* W2S3O3 in Fmmm: WC calculated band gap 0.00 eV